{"compound": "ferroelectric o-phase (Pca21) Hf0.5Zr0.5O2 (111) layer between two grounded Ru (0001) contacts", "system": "6 cation planes thick, ordered alloy, hcp Ru strained to fit the film, abrupt single-domain model, polarization counted from cubic fluorite, with W in place of the metal of the electrode's first plane at its top interface, polarized toward the top interface, at the interface that the polarization points toward", "method": "r2SCAN+rVV10", "remark": "not checked against measurements; the film became distorted at an interface", "areal density of O(film)–W(electrode) contacts [per nm²]": 17.7, "minimum distance between O in the film and W in the electrode [Å]": 2.16, "average O(film)–W(electrode) contact distance [Å]": 2.25, "areal density of Zr(film)–W(electrode) contacts [per nm²]": 19.9, "minimum distance between Zr in the film and W in the electrode [Å]": 2.82, "average Zr(film)–W(electrode) contact distance [Å]": 3.36}